Formula & Space group & System & Functional & Result \\
\hline
Mn$_{5}$O$_{8}$ & C2/m, no. 12 & Mo dopant on a Mn site (site 1 of 3), 1 of 10 replaced & GGA-PBE & computed energy of the lowest unoccupied state relative to the highest occupied state 0.000 eV \\
L11 PtCu & R-3m & (11-20) surface, 6.8 Å film & GGA-PBE & density of states within about 0.2 eV of the Fermi energy 0.739 states/eV per atom \\
WS$_{2}$ & - & neutral S-on-W antisite in a sheet, supercell size: 36 atoms & GGA-PBEsol & E$_{vac}$ − E$_{VBM}$ 5.3 eV \\
InAl2As3 & I-4m2 & (100) surface, 8.2 Å film & PBE0@PBE & computed direct band gap 2.834 eV \\